Computed values

formula; space group; system; functional; remark; result
the reaction SiH4* → SiH3* + H* on Ru/Si-terminated CsCl-type RuSi(110) precovered with 6.2 CO per nm²; -; 0.97 nm² cell; optB88-vdW//rev-vdW-DF2; "the same calculation in rev-vdW-DF2 missed its lab check on clean surfaces' barriers; it may split as it lands"; forward activation barrier from the adsorbed reactant 0.64 eV
a-InZnO (In:Zn = 1:5); -; O atom (bonded to 1 In and 3 Zn at 1.97 to 2.13 Å) (the higher in coupling of 2 such), quenched sample no. 6, free of defects; r2SCAN with semicore states; "such values missed their lab check; a learned potential made the glass"; C_Q (e²qQ/h) of ¹⁷O 2.26 MHz
monoclinic HfO2; P21/c; Al on Hf's site next to interstitial Cu, in its lowest form at each charge; HSE06 hybrid DFT; "the supercell may bias an open shell's anisotropy; not checked against measurements"; "Fermi level above EV at which the stable charge state changes between +1 and 0, for a hydrostatic volume change of -1.5% 2.872 eV; Fermi level above EV at which the stable charge state changes between +1 and 0, for a hydrostatic volume change of +1.5% 2.861 eV; (+1/0) charge transition level above the VBM at -2% biaxial strain in the (001) plane 2.882 eV; (+1/0) charge transition level above the VBM at +2% biaxial strain in the (001) plane 2.964 eV; ε(+1/0) − E_VBM under [100] uniaxial stress at -1% strain 2.869 eV; ε(+1/0) − E_VBM under [100] uniaxial stress at +1% strain 2.864 eV"
bare (111)-oriented silver surface; -; ordered monolayer of the alkyne C6H10 (R-C≡CH → RCC* + ½ H2, R = butyl), packing density 5.56 molecules/nm², 2 per supercell; r2SCAN+rVV10 on rev-vdW-DF2 geometries; "this kind of calculation missed its lab check; such changes were mostly too negative"; change in work function after coating (Δφ) -1.75 eV
gas-phase reaction of RhCl(CO) with HBr giving the oxidative-addition product RhHBrCl(CO); -; -; ωB97M-V//ωB97X-D3(BJ); this method missed its lab check on activation energies; enthalpy barrier at 298 K with respect to the free reactants on the triplet potential energy surface 20.9 kJ mol⁻¹
copper; Fm3̄m, cubic; Zr_Cu–Cl_Cu defect pair, 108-site supercell, pair separation 2.56 Å, lattice-site separation 2.53 Å, 2 common host neighbors; r2SCAN meta-GGA; -; "minimum Cl-Cu distance 2.48 angstrom; distance of the chlorine atom from its nominal lattice position 0.19 angstrom"
tetragonal (P42/nmc) HfO2 with La on 12.5% of the cation sites and compensating vacancies on 3.12% of the O sites; -; clamped to the polar phase's (001) plane at +2% biaxial strain, in its own lowest orientation, one quasi-random Hf28La4O62 cell; HSE06 on r2SCAN+rVV10 geometries; "not checked against measurements; the tetragonal cell is distorted, and is tetragonal only on average"; computed band-gap energy (counting any defect levels) 5.71 eV
Ti2AlN; P63/mmc; Bi migration by the vacancy mechanism, on Al's site, paired with a vacancy of Al; r2SCAN meta-GGA; "not checked against measurements; activation energies built on it missed their lab check"; "migration energy in the (001) plane 0.80 eV; highest saddle-point energy for solute jumps, relative to the most stable solute–vacancy pair 0.47 eV"
a-InZnO (In:Zn = 1:2); -; O atom (bonded to 2 In and 2 Zn at 2.02 to 2.08 Å), quenched sample no. 6, free of defects; r2SCAN with semicore states; "such values missed their lab check; a learned potential made the glass"; C_Q (e²qQ/h) of ¹⁷O 2.45 MHz
hydroxylated cubic bixbyite In₂O₃(111) (3.4 bridging OH/nm²); -; "surface In atom (bonded to 5 O, and to O of the adsorbate; 1.4 Å below the adsorbate-free surface's top heavy atom; one of 2 alike) beside the adsorbed product of the step OH* + HCOOH → O2CH* + H2O, adsorbed at an areal density of 0.56/nm²"; r2SCAN+rVV10; the product may have lower forms; "min. In-O bond distance 2.11 angstrom; largest bond length d(In–O) 2.32 angstrom; In–O bond length to the adsorbate 2.21 angstrom"
bare (111)-oriented gold surface; -; "surface Au atom (bonded to 9 Au, and to Al of the adsorbate; 0.1 Å above the adsorbate-free surface's top heavy atom; one of 2 alike) beside the adsorbed product of the step AlMe3 → AlMe2* + Me*, adsorbed at an areal density of 0.86/nm²"; r2SCAN ΔSCF on r2SCAN+rVV10 geometries; "its lab check passed, but had no case like this; the real surface's full reconstruction is left out; the product may have lower forms"; "binding energy of the Au 4f7/2 photoemission line (zero at the Fermi level, calibrated using one measured line) 83.94 eV; Au 4f7/2 binding energy shift relative to the substrate peak 0.00 eV; initial-state Au 4f7/2 chemical shift referenced to the substrate signal 0.05 eV; final-state relaxation term in BE(Au 4f7/2) − BE(substrate Au 4f7/2) -0.05 eV"
borosilicate glass (BSG) with 4 B atoms per 15 Si atoms (Si₃₀B₈O₇₂ cell); -; one N2 molecule, site of lowest insertion energy in one supercell, nearest atom of the unperturbed glass 3.52 Å from its center, tightest contact N–O 3.24 Å; rev-vdW-DF2 on r2SCAN+rVV10 geometries; "not checked against measurements; the glass is a bond-switching model"; energy of solution from the gas phase (negative if energetically favourable) -0.32 eV
cubic gallium monoarsenide; -; Si_{As}–V_{As} center, net magnetization 1 μB (q = +1), 0 μB (q = 0); HSE06 hybrid DFT; "one charge is never the lowest (negative U); one vibration describes it poorly; from an extrapolated curve; such barriers missed their lab check, and real ones can be far lower"; ΔEb for h⁺ capture (Marcus), initial charge state 0 0.13 eV
solid SnO₂; P42/mnm; etch reaction SnO2(s) + 4 iPrOH(g) → Sn(OiPr)4(g) + 2 H2O(g); ωB97M-V//r2SCAN+rVV10; only r2SCAN+rVV10 has a lab check's verdict; overall energy of reaction per atom etched 1.89 eV
the aqueous oxidation of the Ge-Ge bond of Ge(SiH3)2(OH)-GeH3 (a cluster model of SiGe) by peracetic acid; -; 3 further explicit waters, etchant at 1 mol/L, one-step oxidation; ωB97M-V/C-PCM//B3LYP-D4; "this method missed its lab check; the change with temperature is unreliable; ωB97M-V's barriers for Ge and SiGe are far above those from measured etch rates"; log10 of the Eyring rate constant per bond (s⁻¹) at 80 °C and 1 M etchant -7.6
elementary step *SiICH₂CHCH₂ → *SiCH₂CHCH₂ + *I on the Ni/Si-terminated (010) facet of NiSi in the cell setting with b < a < c; -; -; RPBE//rev-vdW-DF2; not checked against measurements; ΔEr (each adsorbed species calculated separately) 0.00 eV